DFT-r2SCAN predicts that a two-dimensional crystal of WTi2Se3Te3 (remark: doubtful: the cell and its end members may not have kept one structure) has an E_mix (reference: TiSeTe and WSeTe sheets of the same type) of 71.30 meV atom⁻¹.